Simulation summary

threefold-coordinated Ge atom with one dangling bond and three Ge neighbours, near the interface between Al2O3 and Ge(001), 0.7 Å into the Ge from interface 1, the upper (001) face of Ge against Al2O3, total charge +1, reaction: Ge-H → bare Ge + H in a nearby bond by HISS (remark: one path at one site in one model; the bonds that change differ from those named; an end point may not be fully relaxed; not checked against measurements) -> energy of the final state relative to the neutral passivated site alone and a hole at the valence edge of Ge 0.76 eV